HSE06 gives chlorine incorporated in place of oxygen in an amorphous InGaZnO4 network quenched at 270 kelvin per picosecond (at an O site originally bonded to Ga at 1.87 Å, Zn at 2.03 Å, Zn at 2.05 Å, In at 2.26 Å) (remark: a learned potential made the glass; not checked against measurements; one site in one model; includes a lasting rearrangement of the glass) an incorporation energy of ½Cl2 into the O vacancy (initial charge 0, final charge +1, Fermi energy at the CBM, negative if exothermic) of -1.97 eV and an incorporation energy of ½Cl2 into the O vacancy (initial charge +2, final charge +1, Fermi energy at the CBM, negative if exothermic) of -1.48 eV.